Crystal, System, Functional, Remark, Segregation energy from the film's middle (negative if favorable) [eV per In]
a free-standing (101) film of 6 cation layers cut from tetragonal (P42/nmc) Hf0.5Zr0.5O2, "indexed on a 3.6 × 3.6 × 5.2 Å cell, Hf and Zr in alternate planes, bare, doped with 2 In for Hf and 1 O vacancy per 45 Å² cell, dopants in the second cation layer", r2SCAN on r2SCAN+rVV10 geometries, the same calculation in r2SCAN+rVV10 missed its lab check; the doped film is only metastable; the doped film is only metastable with the dopants in the middle; includes a rearrangement of a face with the dopants in the middle, -0.435